Calculated properties

ZrSiO4 glass, one Ar atom, guest in the most stable position of one cell, its centre 2.8 Å from the nearest atom of the empty glass, nearest guest–host pair Ar–O at 2.91 Å
functional: r2SCAN on r2SCAN+rVV10 geometries
remark: not checked against measurements; a learned potential made the glass
solution energy (from the free gas, negative if bound): 0.14 eV

tetragonal Ta (space group P42/mnm, tetragonal), He trapped at a vacancy, the lowest of the inequivalent Ta sites, He next to 2 Ta, including the vacancy's formation, He taken from He gas
functional: PBEsol on rescaled r2SCAN geometries
remark: not checked against measurements
solution energy (without zero-point energy): 4.66 eV
solution energy (with zero-point energy from r2SCAN): 4.73 eV

MoC (space group P-6m2), Sn on Mo's site
functional: optB86b-vdW on r2SCAN geometries
remark: not checked against measurements
solution energy (against bulk Sn and bulk Mo): 5.35 eV

cubic Ni3Si (space group Pm-3m, cubic), gold in an interstitial position (Au_i)
functional: r2SCAN
remark: not checked against measurements; it pushes an atom of Ni off its site
solution energy (against bulk Au): 4.89 eV